Computed values

first transition state in the aqueous cleavage of the Al-N bond of AlF2(H2O)-NHAl(OH)2(H2O) (a cluster model of AlN) by H2O2 (keeping its O-O bond), 3 further explicit waters, etchant at 1 mol/L, a path on which the metal first binds the new group; at this point: Al-O forms / B3LYP-D4/C-PCM / Al–N_LG distance (LG: leaving group): 1.907 Å / imaginary-mode frequency ν<sub>i</sub> (magnitude): 90 cm^-1 / length of the forming Al–O bond: 2.597 Å / attack angle relative to the bond to the leaving group: 79 °